First-principles data

wurtzite AlN, Li on the Al site next to a vacancy on the N sublattice, charge -2, spin 1/2, about Cs symmetry, nucleus: Al with 3 N at 1.92 to 1.96 Å, 2.99 Å from the atom with the most spin, mean of 2 alike by PBEsol on HSE06 geometries (remark: the isotropic part lacks core polarization) -> a_iso(²⁷Al) 90.0 MHz, b(²⁷Al) = (A∥ − A_iso)/2 12.0 MHz
alpha-Al2O3 (R-3c), F on the O site next to Ga on the Al site, charge 0, spin 1/2, about C1 symmetry, nucleus: O with 3 Al at 1.82 to 1.94 Å and 1 Ga at 2.21 Å, 2.21 Å from the atom with the most spin by DD-PBE0 on HSE06 geometries (remark: this charge is never the stable one) -> Fermi contact hyperfine coupling a_iso of ¹⁷O -57.1 MHz, electron–nuclear dipolar coupling constant T for ¹⁷O (A∥ = A_iso + 2T) -8.14 MHz, oxygen-17 quadrupole coupling constant (QCC) 2.55 MHz, Voronoi spin population of the atom 0.054 electrons
zero-bias MIM junction of FE ZrO2(001) (Pca2_1) with Mo(110) on both sides, 8 cation planes thick, bcc Mo strained to fit the film, abrupt single-domain model, polarization counted from cubic fluorite, with 1/2 O removed for each outermost cation at its top interface, polarized toward the top interface by RPBE on r2SCAN+rVV10 geometries (remark: not checked against measurements) -> electric field in the film perpendicular to the interfaces (positive in the polarisation direction) -1.7 MV/cm
GeH3I + HI → GeH2I2 + H2 (gas-phase protonolysis) by PBE0-D3(BJ)//ωB97X-D3(BJ) -> 298 K reaction enthalpy -65.5 kJ/mol
ordered AlSb0.5As0.5 (P-4m2), B on the Sb site, ordered alloy, at the chemical-potential limit that minimizes the defect formation energy, μ_B = -0.1 eV and μ_Sb = -0.48 eV referenced to the elements by r2SCAN+rVV10 with HSE06 band edges (remark: not checked against measurements) -> charge-state -2 formation energy (EF at the VB maximum) 3.49 eV, formation energy with the Fermi level at midgap 2.16 eV
adsorbate-free β-Ga2O3(010), surface Ga atom (bonded to 3 O, and to O of the adsorbate; 0.4 Å below the adsorbate-free surface's top heavy atom) beside intact adsorbed acetic acid, at a coverage of 0.73/nm² by r2SCAN ΔSCF on r2SCAN+rVV10 geometries (remark: its lab check passed, but had no case like this; the surface is metastable, as it has a lower form; its calibration, in a metal, may not carry over; at best metastable, as a reacted form is lower; a bond of the surface opens) -> EB(Ga 2p3/2) (adsorbate-free surface E_vac = 0, calibrated to one experimental line) 1123.34 eV
first transition state in the aqueous oxidation of the Si-H bond of Si(OH)3-H by H2SO5, 3 further explicit waters, etchant at 1 mol/L, its parts already together, multistep oxidation; at this point: Si-O forms and 2 H transfers by ωB97M-V/SMD//B3LYP-D4 -> Wiberg bond index of the Si–H bond to the leaving group 0.83, central Si atomic charge (IAO) 1.68 e, IAO charge on the leaving H -0.21 e, Si-O Wiberg bond order (forming bond) 0.17
2H-WS2 (space group P63/mmc) with Ge replacing 2.08% of the S atoms (7.7×10²⁰ cm⁻³), bulk layered, fixed cell of the undoped crystal (r2SCAN+rVV10), periodic neutral dopants, 3m site, SOC excluded by r2SCAN on r2SCAN+rVV10 geometries (remark: not checked against measurements; another form is close in energy, and other methods may prefer it; its carriers are neither clearly free nor bound) -> conduction valley energy at k = K + 0.25(H − K) relative to the CBM in the undoped host 0.169 eV, doping-induced change in the energy of the electron valley at 0.25 along the K→H line above the conduction band edge 0.029 eV
HCl-mediated Sc–O bond scission in the Sc2O3 model cluster Sc(OH)2(H2O)-OSc(OH)2(H2O) in water, explicit solvation by 3 extra waters, 1 molar etchant in preassociated form, bond from metal to entering group formed first by PBE0-D3(BJ)/SMD//B3LYP-D4 (remark: this method missed its lab check; the change with temperature is unreliable; the metal has fewer neighbors than in many solids, so may react far more easily than its film; the metal may hold too few waters; ωB97M-V's barriers on metals are below measured ones; forms with a further bridge, which can be much lower, were left out) -> log₁₀(k_TST/s⁻¹) per bond (80 °C, [preassociated etchant] = 1 M) 7.0
In_i in amorphous W64B20N16, inserted into the largest voids, then relaxed, average over sites by r2SCAN (remark: this method missed its lab check; a learned potential made the glass; other atoms move most in some hops; some hops don't start from their lowest state; single hops understate the barrier to diffusion) -> smallest single-jump activation barrier 2.43 eV, E_sol at the saddle point of the easiest hop, referenced to bulk In 4.69 eV
MgF2(110) slab, ligand transfer F* + SiCl3(CH3) → Cl* + SiFCl2(CH3), which hands Cl to a top Mg atom (originally bonded to 5 F), lateral cell area of 1.58 nm² by HSE06-D3(BJ)//r2SCAN+rVV10 (remark: not checked against measurements; the ligand ends on another atom) -> net reaction energy including product desorption, relative to the separated reactants -0.19 eV, desorption energy of the gaseous reaction product 0.55 eV
(001)-oriented polar orthorhombic Hf0.5Zr0.5O2 (space group Pca2_1) between short-circuited nitrogen-terminated TiN(111) electrodes, 8 cation planes thick, ordered alloy, rock-salt TiN strained to fit the film, abrupt single-domain model, polarization counted from cubic fluorite, with 1 O removed for each outermost cation at its top interface, polarized toward the top interface, at the interface that the polarization points away from by r2SCAN+rVV10 (remark: not checked against measurements; an electrode reconstructed) -> interplanar distance from the film's interfacial cation layer to the nearest electrode plane 3.54 Å, vertical buckling in the electrode's terminating layer at the interface 0.25 Å, areal charge density σ of the nearer electrode half from Bader analysis 1.63 e/nm², average Bader charge of the film's outermost O atoms -1.28 e, maximum vertical offset Δz of the film's O from its outermost cations (positive toward the electrode) 1.24 Å